At the PBEsol level, wurtzite GaN with La on 33.3% of the cation sites ((0001) film at +3% biaxial strain, one quasi-random Ga32La16N48 cell) (remark: not checked against measurements) shows a static permittivity perpendicular to c (at fixed strain) of 19.18 and a static permittivity along c (at fixed strain) of 22.24.
According to r²SCAN+rVV10, wurtzite ZnO with Mg on 50% of the cation sites ((0001) film at -3% biaxial strain, one quasi-random Zn24Mg24O48 cell) (remark: not checked against measurements) has a static permittivity perpendicular to c (at fixed strain) of 6.45 and a static permittivity along c (at fixed strain) of 7.05.
According to r2SCAN, B-substituted wurtzite Al$_{0.67}$Sc$_{0.33}$N (16.7% cation-site substitution) ((0001) thin film under -2% biaxial strain, one quasirandom Al$_{24}$Sc$_{16}$B$_8$N$_{48}$ supercell) (remark: not checked against measurements) has a static permittivity perpendicular to c (at fixed strain) of 11.04 and a static permittivity along c (at fixed strain) of 15.66.
At the HSE06 level, wurtzite GaN with Be on 2.08% of the cation sites and O on 2.08% of the anion sites (stress-free, one quasi-random Ga47BeN47O cell) (remark: not checked against measurements) shows a static permittivity perpendicular to c (at fixed strain) of 9.33 and a static permittivity along c (at fixed strain) of 10.26.
At the PBEsol level, Mg-substituted wurtzite ZnO (33.3% cation-site substitution) ((0001) thin film under -3% biaxial strain, one quasirandom Zn$_{32}$Mg$_{16}$O$_{48}$ supercell) (remark: not checked against measurements) shows a static permittivity perpendicular to c (at fixed strain) of 7.68 and a static permittivity along c (at fixed strain) of 8.31.
At the LDA level, Sc-substituted wurtzite GaN (58.3% cation-site substitution) (cell and ions relaxed to zero stress, single Sc$_{28}$Ga$_{20}$N$_{48}$ SQS cell) (remark: not checked against measurements) shows a static permittivity perpendicular to c (at fixed strain) of 12.12 and a static permittivity along c (at fixed strain) of 25.57.
According to r2SCAN, Sc-substituted wurtzite GaN (25% cation-site substitution) ((0001) thin film under -3% biaxial strain, one quasirandom Ga$_{36}$Sc$_{12}$N$_{48}$ supercell) (remark: not checked against measurements) has a static permittivity perpendicular to c (at fixed strain) of 9.95 and a static permittivity along c (at fixed strain) of 11.44.
At the HSE06 level, Sr-substituted wurtzite ZnO (4.17% cation-site substitution) (cell and ions relaxed to zero stress, single Zn$_{46}$Sr$_2$O$_{48}$ SQS cell) (remark: not checked against measurements) shows a static permittivity perpendicular to c (at fixed strain) of 8.22 and a static permittivity along c (at fixed strain) of 9.22.
At the PBEsol level, wz-AlN:Ca,Si with 25% Ca and 25% Si as percentages of all cation sites (cell and ions relaxed to zero stress, single Al$_{24}$Ca$_{12}$Si$_{12}$N$_{48}$ SQS cell) shows a static permittivity perpendicular to c (at fixed strain) of 11.41 and a static permittivity along c (at fixed strain) of 12.61.
At the r2SCAN level, wurtzite-type Al$_{0.75}$Sc$_{0.25}$N substituted with beryllium on 6.25% of the cation sites and compensating nitrogen vacancies on 2.08% of the nitrogen sites (cell and ions relaxed to zero stress, single Al$_{33}$Sc$_{12}$Be$_3$N$_{47}$ SQS cell) shows a static permittivity perpendicular to c (at fixed strain) of 9.55 and a static permittivity along c (at fixed strain) of 11.77.
At the LDA level, wz-AlN:Ca,Ta with 8.33% Ca and 4.17% Ta as percentages of all cation sites (cell and ions relaxed to zero stress, single Al$_{42}$Ca$_4$Ta$_2$N$_{48}$ SQS cell) shows a static permittivity perpendicular to c (at fixed strain) of 8.88 and a static permittivity along c (at fixed strain) of 10.73.
According to PBEsol, wz-Al$_{0.75}$Sc$_{0.25}$N:Mg,Si with 8.33% Mg and 8.33% Si as percentages of all cation sites (cell and ions relaxed to zero stress, single Al$_{28}$Sc$_{12}$Si$_4$Mg$_4$N$_{48}$ SQS cell) has a static permittivity perpendicular to c (at fixed strain) of 9.81 and a static permittivity along c (at fixed strain) of 13.50.